Simulation summary

crystal & system & functional & remark & desorption energy (E$_{des}$) of the etch product [eV] \\
\hline
β-ZrF$_4$(100) plus one ZrF$_4$ formula unit & reaction Zr(CH3COO)3* + F* → ZrF(CH3COO)3(g) at the added Zr atom (originally bonded to 6 F), simulation cell with a 1.54 nm² cross-section parallel to the surface & HSE06-D3(BJ)//r²SCAN+rVV10 & not checked against measurements; crowded by its periodic images & 3.34 \\
F-covered monoclinic ZrO$_2$($\bar{1}$11), 18.0 F atoms/nm² & reaction Zr(hfac)4* → Zr vacancy + Zr(hfac)4(g) at a top Zr atom (originally bonded to 6 F; already out on the surface, 6.4 Å from its lattice site), rebuilt surface structure, A$_{cell}$ = 1.33 nm² & HSE06-D3(BJ)//r²SCAN+rVV10 & not checked against measurements; crowded by its periodic images; the last uptake includes an O atom's return to its site; the surface has many rebuilt forms, and lower ones may exist; the surface is metastable, as it has a lower form & 2.32 \\
ZnF$_2$(110) with an extra ZnF$_2$ formula unit & reaction Zn(TMEDA)* + 2 F* → ZnF2(TMEDA)(g) (TMEDA = tetramethylethylenediamine) at the added Zn atom (originally bonded to 5 F), simulation cell with a 1.65 nm² cross-section parallel to the surface & r²SCAN+rVV10 & not checked against measurements & 3.19 \\
amorphous form of AlF$_3$ & reaction Al(py)2* + 3 F* → Al vacancy + AlF3(py)2(g) (py = pyridine) at a top Al atom (originally bonded to 5 F), simulation cell with a 1.39 nm² cross-section parallel to the surface & HSE06-D3(BJ)//r²SCAN+rVV10 & not checked against measurements; a state may be metastable; one site of one small amorphous model & 4.07 \\
fluorinated rutile SnO$_2$(110) (9.3 F/nm²) & reaction Sn(N2H4)* + 4 F* → Sn vacancy + SnF4(N2H4)(g) at a top Sn atom (originally bonded to 5 O and 1 F), simulation cell with a 1.29 nm² cross-section parallel to the surface & rev-vdW-DF2//r²SCAN+rVV10 & not checked against measurements; a state may be metastable; sensitive to the slab's thickness & 4.52 \\
β-ZrF$_4$(100) plus one ZrF$_4$ formula unit & reaction Zr(HCOO)4* → Zr(HCOO)4(g) at the added Zr atom (originally bonded to 6 F), simulation cell with a 1.54 nm² cross-section parallel to the surface & ωB97M-V//r²SCAN+rVV10 & not checked against measurements & 3.78 \\
ScF3(100) at its sixfold site & reaction Sc(NH3)2* + 3 F* → Sc vacancy + ScF3(NH3)2(g) at a top Sc atom (originally bonded to 6 F), 1.62 nm² cell & HSE06-D3(BJ)//r²SCAN+rVV10 & not checked against measurements; a state may be metastable; includes a rearrangement of the surface; the vacancy's form may be peculiar to r2SCAN+rVV10 & 4.16 \\
(0001) surface of LaF$_3$ & reaction La(acnac)3* → La vacancy + La(acnac)3(g) (acnac = 4-iminopent-2-en-2-olate) at a top La atom (originally bonded to 9 F), simulation cell with a 1.33 nm² cross-section parallel to the surface & ωB97M-V//r²SCAN+rVV10 & not checked against measurements; a state may be metastable; crowded by its periodic images & 5.02 \\